{"compound": "gaseous Ni(Me-amd)Cl", "system": "Me-amd: N,N'-dimethylacetamidinate", "method": "ωB97M-V//ωB97X-D3(BJ)", "multiplicity of the most stable spin state": 3}
{"compound": "gaseous Fe(CO)4(PF3)⁺", "system": "cation of: tetracarbonyl(trifluorophosphine)iron", "method": "ωB97M-V//ωB97X-D3(BJ)", "ground state multiplicity M": 2}
{"compound": "gaseous Cr(CO)4(SMe2)⁻", "system": "anion of: tetracarbonyl(dimethyl sulfide)chromium", "method": "ωB97M-V//ωB97X-D3(BJ)", "ground state multiplicity M": 2}
{"compound": "gaseous CrCp(CO)(NO)⁺", "system": "cation of: carbonyl(cyclopentadienyl)(nitrosyl)chromium", "method": "ωB97M-V//ωB97X-D3(BJ)", "remark": "a ground state's spin is unsure; spin-contaminated", "ground state multiplicity M": 2}
{"compound": "gaseous MnCp(CO)(CNMe)⁺", "system": "cation of: carbonyl(cyclopentadienyl)(methyl isocyanide)manganese", "method": "ωB97M-V//ωB97X-D3(BJ)", "remark": "a ground state's spin is unsure", "ground state multiplicity M": 6}
{"compound": "gaseous Ni(Me-amd)2", "system": "name: bis(N,N'-dimethylacetamidinato)nickel", "method": "ωB97M-V//ωB97X-D3(BJ)", "ground state multiplicity M": 1}
{"compound": "gaseous VCp(OH)⁺", "system": "cation of: (cyclopentadienyl)(hydroxo)vanadium", "method": "ωB97M-V//ωB97X-D3(BJ)", "ground state multiplicity M": 3}
{"compound": "gaseous CoH(CH3)(CO)3", "method": "ωB97M-V//ωB97X-D3(BJ)", "remark": "a species has a lower, rearranged form", "multiplicity of the most stable spin state": 2}
{"compound": "gaseous VCl3(NEt2)⁺", "system": "cation of: trichloro(diethylamido)vanadium", "method": "ωB97M-V//ωB97X-D3(BJ)", "remark": "the ion is at best metastable", "ground state multiplicity M": 1}
{"compound": "gaseous V(N(CH3)2)4", "method": "ωB97M-V//ωB97X-D3(BJ)", "multiplicity of the most stable spin state": 2}
{"compound": "gaseous FeCpEt(CO)2⁺", "system": "cation of: dicarbonyl(cyclopentadienyl)(ethyl)iron", "method": "ωB97M-V//ωB97X-D3(BJ)", "ground state multiplicity M": 2}